DFT results

hexagonal SnO2 (P6_222) / GGA-PBEsol (remark: doubtful) / hole effective mass (harmonic mean over directions): 4.059 m₀
NaBiSSe (I41md), -1.5% biaxial strain in the (110) plane, other dimensions held / GGA-PBEsol / hole effective mass (harmonic mean over directions): 0.119 m₀ / ΔE vs. the undeformed cell: 4.008 meV per atom / half-trace of the in-plane stress tensor (compression negative): -1.620 GPa
LN-type ZnTiO3, uniaxial strain ∥ [1-100]: +1% / GGA-PBE / hole effective mass (harmonic mean over directions): 1.976 m₀ / ΔE vs. the undeformed cell: 0.590 meV per atom / σ_uniaxial (tensile > 0): 1.895 GPa
rhombohedral PbB2GeO6 (R-3) / r²SCAN / hole effective mass (harmonic mean over directions): 1.671 m₀